DFT results

- alpha-Li₃AlH₆, Si dopant on an Al site (SiAl) (site 2 of 2), 1 of 4 replaced: r2SCAN lattice constant a 7.922 Å, lattice constant c 9.501 Å, mean distance from the doped site to its 6 nearest neighbours 1.645 Å, change in volume per atom 0.384 %